Computed values

mono-pyridine adduct Co(CO)2(NO)(py) dissociating in the gas phase to Co(CO)2(NO) and free pyridine, py: pyridine by r2SCAN-D4//ωB97X-D3(BJ) (remark: not checked against measurements) => bond dissociation energy at 0 K 1.30 eV
thermal ALD of Cu on Cu(111) with an [Cu(Me-amd)]2 half-cycle then a (CH3)2NNH2 half-cycle, doses: 10 Pa for 2 s then 100 Pa for 10 s, with 5 s purges, Me-amd: N,N'-dimethylacetamidinate by a mean-field microkinetic model on rev-vdW-DF2 (worse than guessing on published processes) (remark: this model missed its lab check; the precursor already loosens a ligand as it lands; the model has no sink for the precursor's carbon, so any that stays limits growth; unlimited, CVD-like growth from an endless supply of gas, with solid C favoured) => net Cu growth per cycle (400 °C) 240000 atoms/nm²
F⁻-induced cleavage of the Si-C bond of SiF3-C6H5 in water (cluster model of an as-deposited or plasma-treated low-k film), 3 extra explicit H2O, [etchant] = 1 M, associative alternative to the lowest pathway found by ωB97M-V/C-PCM//B3LYP-D4 (remark: this method missed its lab check; rough, as a constrained structure stands in for a saddle) => Gibbs energy barrier at 25 °C (largest rise from the reactants or any minimum reached first) 118.2 kJ/mol
bare monoclinic HfO2(-111), Cl atom (bonded to Al) of intact adsorbed AlCl3, coverage 0.76 per nm² by r2SCAN ΔSCF on r2SCAN+rVV10 geometries (remark: not checked against measurements) => core-level Cl 2p3/2 binding-energy shift (relative to Cl bonded to Al in gaseous AlCl3) -2.24 eV, initial-state part of the Cl 2p3/2 shift (relative to Cl bonded to Al in gaseous AlCl3) -1.28 eV, final-state (screening) part of the Cl 2p3/2 shift (relative to Cl bonded to Al in gaseous AlCl3) -0.96 eV
orthorhombic Mo2C (#60), V_C–S complex, S adjacent to 6 Mo by r2SCAN => Bader charge of S -1.25 e, Bader volume of S 13.8 Å³
cleavage of the Ta–O bond by HF in water for the TaO(OH)2-OTaO(OH)2 cluster model of Ta2O5, microsolvated by 4 extra waters, 1 mol/L etchant, metal binds the entering ligand first by ωB97M-V/C-PCM//B3LYP-D4 (remark: this method missed its lab check; the vibrations don't confirm a saddle; the metal has fewer neighbors than in many solids, so may react far more easily than its film; the metal may hold too few waters; ωB97M-V's barriers on metals are below measured ones; forms with a further bridge, which can be much lower, were left out) => Gibbs energy barrier at 25 °C (largest rise from the reactants or any minimum reached first) 88.7 kJ/mol, log10 of the Eyring rate per bond in s⁻¹ (25 °C, 1 mol/L of etchant) -2.7
α-quartz SiO2(0001) with 9.7 geminal silanols per nm², after 9.7 exchanges per nm² of OH for F, one impact of a neutral 25 eV Ar atom, incident along the normal, aimed at a point 0.1 Å from the highest Si atom, on a line that passes 0.91 Å from F 1.3 Å above the top and 0.10 Å from Si at the top, slab at 0 K by r2SCAN molecular dynamics (remark: not checked against measurements; one trajectory, not a mean) => exit angle of the reflected Ar (from the normal) 7 degrees, scattering angle of the reflected Ar (from its incident direction) 173 degrees
the gas-phase protolysis Ta(NH2)2F3 + NH3 → Ta(NH2)3F2 + HF by transition-state theory with Eckart tunneling on PW6B95-D3(BJ)//ωB97X-D3(BJ) (remark: the same calculation in ωB97M-V missed its lab check on rates) => log10 of the rate constant in cm³ molecule⁻¹ s⁻¹ (100 °C, high-pressure limit) -22.9, log10 of the rate constant in cm³ molecule⁻¹ s⁻¹ (200 °C, high-pressure limit) -20.9, log10 of the rate constant in cm³ molecule⁻¹ s⁻¹ (300 °C, high-pressure limit) -19.6, log10 of the rate constant in cm³ molecule⁻¹ s⁻¹ (400 °C, high-pressure limit) -18.7
amorphous gallium-zinc oxide (2:1 Ga:Zn), 14 O atoms (those within 4 Å of the defect) at an O vacancy (charge 0; the missing O was bonded to 2 Ga and 1 Zn; nearest metals Ga at 1.4 Å, Zn at 1.7 Å, Ga at 1.8 Å, Zn at 3.3 Å and Ga at 3.5 Å) by r2SCAN (remark: not checked against measurements; a learned potential made the glass) => mean initial-state O 1s binding-energy shift (relative to the same atoms without the defect) 0.01 eV
wurtzite GaN (P63mc), Ca on Ga's site next to Ca on Ga's site, in its lowest form at each charge by HSE06 (remark: the pair may not be bound; not checked against measurements) => lowest principal value of the elastic dipole (positive if it expands the crystal) (charge -2, Fermi level at the valence band top) 24.2 eV, middle principal value of the elastic dipole (positive if it expands the crystal) (charge -2, Fermi level at the valence band top) 30.1 eV, highest principal value of the elastic dipole (positive if it expands the crystal) (charge -2, Fermi level at the valence band top) 30.3 eV
(Zn, Ge) co-doped layered hexagonal GaN with 8.33% Zn and 8.33% Ge on the cation sites, layers held flat, zero stress, one Ga40Zn4Ge4N48 special quasirandom structure (SQS) by HSE06 on r2SCAN+rVV10 geometries (remark: this method missed its lab check) => computed band gap (counting any defect levels) 2.44 eV
pristine TiN(100), ordered monolayer of the alkyne C20H38 (R-C≡CH → RCC* + ½ H2, R = octadecyl), 3.74 molecules/nm², 1 per cell by rev-vdW-DF2 (remark: this kind of calculation missed its lab check; such changes were mostly too negative) => change in work function on coating 0.80 eV
a-InGaZnO (In:Ga:Zn = 2:1:2), O atom (bonded to 2 In and 1 Ga; 3.99 Å from the defect) at an O vacancy with one H 2.2 Å away (charge -1; as H on metal; the missing O was bonded to 2 In and 1 Zn; the metals nearest to the vacant site are Zn at 1.7 Å, In at 2.0 Å, In at 2.4 Å, Zn at 2.9 Å and Ga at 3.5 Å) by HSE06 on r2SCAN geometries (remark: such values missed their lab check; a learned potential made the glass; metals trap two of the electrons, and in HSE06 such forms are almost never as stable as charge +1) => quadrupole coupling C_Q of ¹⁷O 4.88 MHz
Si2H6 adsorbed on F-precovered Rh(111) with 9.9 F atoms per nm², 1.01 nm² of surface per periodic cell by rev-vdW-DF2 (remark: it may split as it lands) => net Bader charge on the adsorbate 0.94 e, work function change on adsorption -1.12 eV, highest harmonic wavenumber of the adsorbate 2226 cm-1
Si, pair made of gold at a substitutional site and selenium at a substitutional site, charge 0, spin 1/2, about Cs symmetry, nucleus: Si with 4 Si at 2.32 to 2.36 Å, 3.84 Å from the atom with the most spin, mean of 2 alike by HSE06 (remark: sensitive to the k-mesh; the isotropic part lacks core polarization) => principal ²⁹Si hyperfine value (smallest in size) -17.2 MHz, principal ²⁹Si hyperfine value (middle in size) -17.4 MHz, principal ²⁹Si hyperfine value (largest in size) -24.9 MHz
cubic C (#227), pair made of nitrogen at a substitutional site and tin at a substitutional site, ground-state configuration in each charge state by r2SCAN => relaxation volume (charge +1, Fermi level at the valence band top) 16.6 Å³, relaxation volume (charge +1, Fermi level at the conduction band bottom) 17.4 Å³, slope of the formation energy with tensile biaxial strain in the (001) plane (charge +1, Fermi level at the valence band top) -833 meV/%, slope of the formation energy with tensile strain under uniaxial stress along [110] (charge +1, Fermi level at the valence band top, minimum over orientations) -426 meV/%, slope of the formation energy with tensile strain under uniaxial stress along [110] (charge +1, Fermi level at the valence band top, maximum over orientations) -396 meV/%
Hhfac adsorbed on Al/Cu-terminated η2-CuAl(001) (axes b < c < a), Hhfac: hexafluoroacetylacetone (enol) by RPBE//rev-vdW-DF2 (remark: the same calculation in rev-vdW-DF2 missed its lab check on binding energies) => harmonic free energy of adsorption at 10 Pa (200 °C) 0.00 eV, harmonic free energy of adsorption at 10 Pa (300 °C) 0.31 eV, harmonic free energy of adsorption at 10 Pa (400 °C) 0.61 eV
adsorbate-free Ta (110) facet, surface Ta atom (bonded to 10 Ta, and to 2 Cl and Mo of the adsorbate; 0.1 Å above the adsorbate-free surface's top heavy atom; one of 2 alike) beside intact adsorbed MoCl5, surface coverage 0.81 nm⁻² by r2SCAN on r2SCAN+rVV10 geometries (remark: at best metastable, as a reacted form is lower) => Bader charge of Ta (ground state) 0.32 e, Bader charge of Ta (with the core hole, counting its charge) -0.38 e
reaction AlH3(N(CH3)3)* → AlH3* + N(CH3)3* on Al-terminated RuAl(100) precovered with 2.5 (EtCp) per nm², 1.61 nm² of surface per periodic cell by optB88-vdW//rev-vdW-DF2 (remark: the same calculation in rev-vdW-DF2 missed its lab check on clean surfaces' barriers; the barrier may be too high, as the path starts above the reactants' lowest state; the layer rearranges into a higher form than its reference, and a lower one may exist; the search may have missed a lower arrangement of the layer; any barrier to entering the layer is left out; only an estimate, as no saddle converged) => energy of the transition state relative to the gas-phase reactant -0.90 eV
shorted FeCAP made of (111)-oriented Pca21 Hf0.5Zr0.5O2 and Ru(0001) electrodes, 6 cation planes thick, ordered alloy, hcp Ru strained to fit the film, abrupt single-domain model, polarization counted from cubic fluorite, with W in place of the metal of the electrode's first plane at its top interface, at the top electrode by PBEsol on r2SCAN+rVV10 geometries (remark: the same calculation in r2SCAN+rVV10 missed its lab check; includes any change in the interface's bonding) => change in the electron barrier on polarization switching (pointing away from the electrode minus toward it) 0.26 eV
short-circuited CoSi2(001)/Hf0.5Zr0.5O2(001)/CoSi2(001) capacitor with a ferroelectric Pca2_1 film and Si-terminated electrodes, 8 cation planes thick, ordered alloy, fluorite-type CoSi2 strained to fit the film, abrupt single-domain model, polarization counted from cubic fluorite, with 1/2 O added for each outermost cation at its top interface, polarized away from the top interface by r2SCAN+rVV10 (remark: not checked against measurements) => mean out-of-plane polar cation-anion offset in the bulk 0.29 Å
(2×2)-O/Ru(0001), 0.25 ML in hcp hollow sites, band of the antisymmetric W-F stretch of F bonded to Ru and W (one mode per cell) at the reacting site after the step WF6 → WF5* + F*, cell covering 1.0 square nanometres by r2SCAN+rVV10 (remark: such values missed their lab check in r2SCAN+rVV10; the product may have lower forms) => harmonic wavenumber 480 cm-1
gaseous In(CF3)3, name: tris(trifluoromethyl)indium by binary-encounter-Bethe (BEB) theory on G0W0 levels//ωB97X-D3(BJ) (remark: not checked against measurements) => electron-impact ionization rate coefficient (Maxwellian electrons, kT = 2 eV) 8e-17 m³/s, electron-impact ionization rate coefficient (Maxwellian electrons, kT = 3 eV) 9.9e-16 m³/s, electron-impact ionization rate coefficient (Maxwellian electrons, kT = 5 eV) 9.8e-15 m³/s, electron-impact ionization rate coefficient (Maxwellian electrons, kT = 10 eV) 7.5e-14 m³/s
β-Si3N4(0001) with 6.0 NH2 and 6.0 NH per nm², reaction N-SiH2(NEt2)* + NH3 + NH3 → N-SiH2(NH2)* + HNEt2 + NH3 (co-reactant's ligand exchange; following N-H* + SiH2(NEt2)2 → N-SiH2(NEt2)* + HNEt2; the grafted Si is bonded to one NH of the surface), 1.50 nm² cell by transition-state theory on HSE06-D3(BJ)//r2SCAN+rVV10 with a CCSD(T) cluster correction (remark: r2SCAN+rVV10 missed its lab check on barriers) => log10 of the rate constant of crossing the barrier in s⁻¹ (from the adsorbed state, 100 °C) -9.8, log10 of the rate constant of crossing the barrier in s⁻¹ (from the adsorbed state, 200 °C) -6.0, log10 of the rate constant of crossing the barrier in s⁻¹ (from the adsorbed state, 300 °C) -3.6, log10 of the rate constant of crossing the barrier in s⁻¹ (from the adsorbed state, 400 °C) -2.0